First-principles data

Ag4 Ru1 Y5, (101)-oriented film, thickness: approx. 10 Å, indexing: ordered cell; HSE06; calculated band gap 0.00 eV
Bi2 F2 O1 Sr2 Ti2 (1 0 0) surface (I4/mmm), 4.1 Å thick film; r²SCAN+SOC; calculated band gap 0.15 eV